Calculated properties

As on Ga's site with added H near the interface of Al2O3 on cation-terminated In0.5Ga0.5As(001), 0.6 Å into the In0.5Ga0.5As from interface 1, its upper cation-terminated (001) face against Al2O3
functional: TASK
remark: one site in one model; shallow levels aren't counted; the passivant doesn't stay bonded at the defect; includes a wider rearrangement of the stack
most stable defect charge state with the Fermi energy at the valence-band maximum of In0.5Ga0.5As: 1 e
stable charge state at the CBM of In0.5Ga0.5As: 0.00 e